TaNiRuPt (Pmmm); r2SCAN; Ta 5d contribution to N(E_F) in states per eV per Ta atom 0.13; Ni 3d contribution to N(E_F) in states per eV per Ni atom 0.49; Ru 4d contribution to N(E_F) in states per eV per Ru atom 0.51; Pt 5d contribution to N(E_F) in states per eV per Pt atom 0.22
PdSn (Pnma); r2SCAN; C_abs/V of a small sphere in water (400–700 nm) 15 μm²/μm³; C_abs/V of a small sphere in water (700–1350 nm) 4.9 μm²/μm³
Ca3As2 (R-3c); r²SCAN+rVV10; unsigned quadrupole coupling constant (QCC) of As 8.43 MHz; highest NQR transition frequency for As 4.21 MHz
LaTiIr2Al (I-4m2); r2SCAN; N(E_F) including spin-orbit coupling 0.74 per eV per atom; cohesive energy E_c including the spin-orbit interaction 5.91 eV per atom